{"compound": "LaThNi4", "space_group": "P4/nmm", "method": "PBEsol", "computed band gap [eV]": 0.00}
{"compound": "Si: silicon with 1 B, 1 N and 2 H added, and 1 Si removed, structure 90db29", "method": "PBEsol", "energy from the start [eV]": -3.09}
{"compound": "surface of H3C–Si(NH)–O–Si(O)–H dimers strained by +1.5%", "method": "PBE", "strain and crowding energy [eV per dimer]": 1.52, "ionisation energy [eV]": 4.26}
{"compound": "Li3MgH5", "space_group": "P4/mbm", "method": "r2SCAN", "formation energy [eV/atom]": -0.30}